Calculated properties

1. amorphous Si3N4, surface groups: 4.3 NH2/nm² + 4.3 NH/nm², reaction N-H* + MoF6 → N-MoF5* + HF, surface cell area 1.16 nm², p = 10 Pa: transition-state theory on rev-vdW-DF2//r²SCAN+rVV10 (remark: this method missed its lab check on sticking probabilities; a lower path may exist; its edge-sharing tetrahedra may be unusually reactive; one patch of a glass that a learned potential made; the slab has a lower form) Arrhenius activation energy of the reaction from the adsorbed state (250 °C) 0.48 eV, log10 of the rate constant of the reaction from the adsorbed state in s⁻¹ (250 °C) 7.5, log10 of the reverse rate constant in s⁻¹ (250 °C) 9.2, log10 of the reaction probability per collision (250 °C) -2.2
2. gas-phase silylation SiHCl3 + SiHCl3 → SiHCl2SiCl3 + HCl: transition-state theory with Eckart tunneling on ωB97M-V//ωB97X-D3(BJ) (remark: not checked against measurements) log10 of the reaction probability per collision (100 °C, high-pressure limit) -43.9, log10 of the reaction probability per collision (200 °C, high-pressure limit) -35.7, log10 of the reaction probability per collision (300 °C, high-pressure limit) -30.3, log10 of the reaction probability per collision (400 °C, high-pressure limit) -26.4
3. amorphous oxide with a metal composition of In:Ga:Zn = 1:1:2, H atom (neighbours Zn at 1.66 Å (which has 4 O), Zn at 1.68 Å (4 O); nearest O at 2.49 and 2.65 Å) at interstitial H (charge -1; as H on metal; nearest metals Zn at 1.7 Å, Zn at 1.7 Å, Ga at 2.5 Å, Zn at 3.0 Å and Ga at 3.2 Å): r²SCAN (remark: such values missed their lab check, which had only other elements; a learned potential made the glass; usually not the lowest form at this charge) quadrupole coupling C_Q of ²H 0.064 MHz, field-gradient asymmetry η 0.26
4. PCl3 adsorption complex on clean Rh(111), coverage 1.01 per nm², reacted: split into P (on Rh) and 3 × Cl (on Rh), 3 P-Cl bonds opened: rev-vdW-DF2 (remark: the same calculation in r2SCAN+rVV10 missed its lab check; other products may be lower) reactive adsorption energy from the gas (negative if exothermic) -5.40 eV
5. vapor-phase oxidative insertion of the acetylacetonate complex Rh(acac) into SiH2Cl2 yielding Rh(SiH2Cl)(acac)Cl, acac: acetylacetonate: ωB97X-D3(BJ) (remark: a ground state's spin is unsure) reaction entropy at 298 K and 1 bar -188.2 J/(mol K), zero-point contribution to the reaction enthalpy 5.3 kJ/mol
6. gas-phase reaction [NbCl5]2 → 2 NbCl5: ωB97M(2)//PBE0-D3(BJ) (remark: not checked against measurements) dissociation enthalpy at 298 K 68.3 kJ/mol
7. the reaction Al(CH2CHCH2)(C2H5)* → Al(CH2CHCH2)* + C2H5* on Al/Ni-terminated NiAl(110): rev-vdW-DF2 Al-C distance in the transition state (breaking bond) 2.64 Å, magnitude of the transition state's imaginary frequency (rigid slab) 154 cm-1, net Bader charge on the adsorbate in the transition state 0.13 e, zero-point correction to the forward barrier -0.03 eV
8. bare (0001) face of ruthenium, reaction Hf(NEtMe)4 → Hf(NEtMe)3* + NEtMe* (Hf(NEtMe)4 = tetrakis(ethylmethylamido)hafnium) at a full inhibitor layer of acetylacetone (enol) (bound by Hacac → C5H7O2* + ½ H2; 2.5 per nm²), less one molecule per cell,, surface cell area 1.57 nm², p = 10 Pa: transition-state theory on r²SCAN+rVV10 (remark: not checked against measurements; from a constrained structure, not a true saddle; with estimated vibrations) log10 of the prefactor of the reaction from the adsorbed state in s⁻¹ (250 °C) 9.7, log10 of the rate constant of the reaction from the adsorbed state in s⁻¹ (250 °C) -0.5
9. insertion reaction TaF5 + SiCl2 → Ta(SiCl2F)F4 in the gas phase: ωB97X-D3(BJ) Hirshfeld charge on the Ta in the product 0.85 e, Hirshfeld charge on the Si in the product 0.29 e
10. amorphous SiO2 with 4.1×10¹⁴ OH/cm², reaction O-H* + SiMe3Cl → O-SiMe2Cl* + CH4 (first ligand exchange), in-plane supercell area 1.45 nm²: r²SCAN+rVV10 (remark: one patch of a glass that a learned potential made) zero-point correction to the activation barrier (from the adsorbed state) -0.07 eV, zero-point correction to the transition-state energy (relative to the separated reactants) -0.05 eV, zero-point correction to the adsorption energy before reaction 0.02 eV, zero-point correction to the reaction energy (from the separated reactants to the separated products) -0.01 eV
11. an O vacancy near the interface of amorphous HfO2 on amorphous InGa3Zn2O8, 6.3 Å into the amorphous InGa3Zn2O8 from interface 2, total charge +1, reaction: H in the O vacancy → the vacancy + H on a nearby anion: HSE (remark: one path at one site in one model; not checked against measurements) forward barrier 1.31 eV, reverse barrier 2.01 eV, reaction energy (final less initial state) -0.70 eV
12. gas-phase DEA pathway from TeCl(NH2) to the fragment anion NH2⁻ and its neutral counterpart TeCl: B2GP-PLYP-D3(BJ)//ωB97X-D3(BJ) (remark: not checked against measurements) thermochemical threshold energy at 0 K 1.67 eV
13. Si2N2O (space group Cmc21), vacancy of Si, net spin 0 μB at charge -2 and 1 μB at charge -3, in a metastable form at charge -2: HSE (remark: a lower electronic state was found; such values missed their lab check) relaxation energy (charge -2, from the geometry of charge -3) 2.02 eV, relaxation energy (charge -3, from the geometry of charge -2) 3.76 eV
14. am-InGaZnO4, O atom (bonded to 1 In, 1 Ga and 1 Zn; 3.56 Å from the defect) at interstitial H (charge +1; as a hydroxyl; nearest metals Zn at 2.5 Å, Zn at 2.5 Å, In at 2.6 Å, In at 2.8 Å and In at 3.1 Å): r²SCAN (remark: not checked against measurements; a learned potential made the glass; includes a lasting rearrangement of the glass; without the cell's charged background, about 0.2 eV higher per unit of positive charge; with the core hole its sign may differ) initial-state O 1s binding-energy shift (relative to its element's mean in the defect-free film) -0.26 eV, initial-state O 1s binding-energy shift (relative to the same atom without the defect) 0.18 eV
15. [Ga(H2O)6]3+ + F- = [GaF(H2O)5]2+ + H2O (aqueous): ωB97M-V/SMD//B3LYP-D4 with 12 explicit outer waters plus a DLPNO-CCSD(T) correction found without them (remark: the same calculation in ωB97M-V/SMD missed its lab check; the method's mean absolute error on like measurements is 2.3 log units) log10 of the binding constant at 25 °C 9.0
16. amorphous Al2O3 with 7.2 OH per 100 Å² of surface, trimethylgallium adsorbed on a full inhibitor layer of aniline (bound by aniline + OH* → C6H6N* + H2O; 4.5 per nm²), less one molecule per cell,, in-plane cell area 1.11 nm²: transition-state theory on HSE06-D3(BJ)//r²SCAN+rVV10 (remark: not checked against measurements; one patch of a glass that a learned potential made; the slab has a lower form; with estimated vibrations) Arrhenius activation energy of molecular desorption (250 °C) 0.79 eV, log10 of the rate constant of molecular desorption in s⁻¹ (150 °C) 6.6, log10 of the rate constant of molecular desorption in s⁻¹ (250 °C) 8.5, log10 of the rate constant of molecular desorption in s⁻¹ (350 °C) 9.7
17. vacuum-separated HfO2 (100) slab containing 4 cation planes and constructed from the non-centrosymmetric orthorhombic structure (space group Pca2_1), c as the polar axis, 2 O removed from each side per 25 Å² cell, 2 F added for every O removed: r²SCAN+rVV10 (remark: not checked against measurements; the k-mesh can miss a band edge) ionisation energy (mean of both faces) 9.66 eV, electron affinity (mean of both faces) 4.47 eV, computed band gap (counting any surface states) 5.2 eV
18. wurtzite gallium nitride (space group P63mc, no. 186), O interstitial, charge -1, spin 1/2, about Cs symmetry, nucleus: Ga with 4 N at 1.94 to 2.01 Å and 1 O at 2.11 Å, 1.94 Å from the atom with the most spin, mean of 2 alike: DD-PBE0 on HSE06 geometries (remark: this charge is never the stable one; the isotropic part lacks core polarization) isotropic ⁶⁹Ga hyperfine coupling a -52.3 MHz, axial ⁶⁹Ga hyperfine coupling b (A∥ = a + 2b) 2.40 MHz
19. W2CoB2 (space group Immm), (010) top surface, current in that plane and perpendicular to [100], single crystal with fully diffuse surfaces: r²SCAN + a Boltzmann size-effect model (remark: not checked against measurements; its bulk resistivity comes from a calculation that missed its lab check) thin-film resistivity at 295 K (5 nm thick) 42.9 μΩ cm, thin-film resistivity at 295 K (10 nm thick) 33.7 μΩ cm, thin-film resistivity at 295 K (20 nm thick) 29.0 μΩ cm
20. diamond cubic silicon (space group Fd-3m, no. 227), substitutional Be atom, defects of charge -2, ignoring scattering from mobile carriers: HSE06 (partly with r²SCAN force constants) + T-matrix and Boltzmann transport (remark: the same calculation in r2SCAN missed its lab check on dopants that give free carriers) lattice thermal conductivity at 300 K (1e17 defects/cm³) 174 W/(m K), lattice thermal conductivity at 300 K (1e18 defects/cm³) 173 W/(m K), lattice thermal conductivity at 300 K (1e19 defects/cm³) 169 W/(m K), lattice thermal conductivity at 300 K (1e20 defects/cm³) 141 W/(m K), lattice thermal conductivity at 300 K (1e21 defects/cm³) 73.1 W/(m K)
21. oxygen vacancy with 2 incorporated fluorine atoms near the interface of amorphous Al2O3 on amorphous InGaZn4O7, 0.2 Å deep in a-Al2O3, measured from interface 1: HSE (remark: one site in one model) net spin moment (charge state 0) 0.00 μB
22. NH2 on F/Ir(111) at an F precoverage of 13.6 atoms/nm², slab cell with a surface area of 1.03 nm²: r²SCAN+rVV10//rev-vdW-DF2 (remark: the same calculation in rev-vdW-DF2 missed its lab check on clean surfaces) formation energy (against NH3(g) and H2(g)) -1.40 eV, change in adsorption energy from the clean surface (positive if weaker) -0.80 eV
23. gas-phase reaction MoCp(CO)2(NO) → Mo(CO)2(NO) + Cp: a collision-limit estimate on ωB97M(2)//PBE0-D3(BJ) with Lindemann falloff (remark: not checked against measurements; far from the other functionals) log10 of an upper bound on the rate constant in s⁻¹ (300 °C, in 100 Pa of N2) -28.1
24. wurtzite CoO(0001) with 5.7 bridging OH per nm² (a model of native cobalt oxide), reaction OH* + BuSH → SBu* + H2O (BuSH = butanethiol), surface cell area 1.40 nm², p = 10 Pa: transition-state theory on optB88-vdW//r²SCAN+rVV10 (remark: not checked against measurements; this method nearly closes the oxide's gap) Arrhenius activation energy of desorption of the gaseous product (250 °C) 0.58 eV, log10 of the rate constant of desorption of the gaseous product in s⁻¹ (250 °C) 10.5
25. solid Hf(C4H9Se)2(C5H5)2 (C4H9Se has SMILES CC(C)(C)[Se-]), molecular crystal, space group P41212, 4 formula units per primitive cell, hypothetical packing copied from the Zr analogue: rev-vdW-DF2 mean Hf-Se bond length 2.635 Å, mean Hf-C bond length 2.503 Å, shortest intermolecular C-H contact 2.70 Å, shortest intermolecular Se-H contact 2.80 Å, shortest intermolecular C-C contact 3.46 Å
26. amorphous indium-gallium oxide (1:1 In:Ga), In atom (neighbours O at 2.10, 2.16, 2.20, 2.22 and 2.57 Å; H at 1.91 Å; nearest metal In at 3.22 Å; 1.91 Å from the defect) at an O vacancy holding one H (charge +1; as H on metal; the missing O was bonded to 4 In; nearest metals In at 2.2 Å, In at 2.3 Å, In at 2.4 Å, In at 2.5 Å and In at 3.7 Å): HSE06 ΔSCF on r²SCAN geometries (remark: not checked against measurements; a learned potential made the glass; without the cell's charged background, about 0.2 eV higher per unit of positive charge) core-level In 3d binding-energy shift (relative to its element's mean in the defect-free film) 0.07 eV
27. gaseous AlH2(OtBu), name: (tert-butoxo)dihydridoaluminium: ωB97M-V//ωB97X-D3(BJ) (remark: not checked against measurements; the ion is at best metastable) adiabatic electron affinity -0.01 eV, anion vertical detachment energy 0.79 eV
28. Bi2Ni3Se2 (space group C2/m, no. 12), r2SCAN-relaxed structure, c < b < a: PBEsol + Boltzmann transport with a constant mean free path (remark: not checked against measurements) transverse orbital magnetoresistance Δρ/ρ (averaged over three axes, with field times mean free path at 100 T nm) 1.6 %, transverse orbital magnetoresistance Δρ/ρ (averaged over three axes, with field times mean free path at 1000 T nm) 45 %, longitudinal orbital magnetoresistance Δρ/ρ (averaged over three axes, with field times mean free path at 100 T nm) 0.91 %, longitudinal orbital magnetoresistance Δρ/ρ (averaged over three axes, with field times mean free path at 1000 T nm) 20 %
29. loss of one H atom from adsorbed CHOH to the surface, forming HCO* and H*, on Si-terminated MoSi2(112) in the tetragonal phase: harmonic transition-state theory on rev-vdW-DF2 (remark: this method missed its lab check on barriers) log10 of the backward rate constant in s⁻¹ (300 °C, per site at unit coverages) 1.9
30. anatase-type TiO2 with Ti-site co-doping by 4 Sc and 4 Ta per 8 formula units, lowest in energy of the arrangements tried, relaxed to σij = 0, P2/c space group: r²SCAN+rVV10 (remark: not checked against measurements) mean bond length of Sc 2.088 Å, effective coordination number of Sc 6, mean bond length of Ta 1.980 Å, effective coordination number of Ta 5.8
31. transition structure for the gas-phase conversion of Al(CH3)3 and HOSiH2OSiH2OH into Al(OSiH2OSiH2OH)(CH3)2 and CH4, singlet path; second reactant: a molecular model of a pair of neighbouring silanols; surface modeled: silica: ωB97X-D3(BJ) magnitude of the imaginary frequency 809 cm-1, total Hirshfeld charge on the first reactant's atoms -0.11 e
32. SnO2:H (P42/mnm, 2.08% of the O sublattice, [H] = 1.1×10²¹ cm⁻³), non-SOC calculation, ordered array of neutral impurities, host at its undoped r2SCAN lattice constants: r²SCAN (remark: the same calculation in HSE06 missed its lab check) computed change in the band gap on doping (between the host-like band edges) 0.271 eV